| crystal | symmetry | case | functional | 900 K Seebeck coefficient when doped to 1e+18 carriers per cubic centimeter [uV/K] | 900 K Seebeck coefficient when doped to 1e+19 carriers per cubic centimeter [uV/K] | 900 K Seebeck coefficient when doped to 1e+20 carriers per cubic centimeter [uV/K] | 900 K Seebeck coefficient when doped to 1e+21 carriers per cubic centimeter [uV/K] |
|---|---|---|---|---|---|---|---|
| NbInO4 | Pnc2 | holes | r2SCAN with spin–orbit coupling | 819 | 620 | 423 | 229 |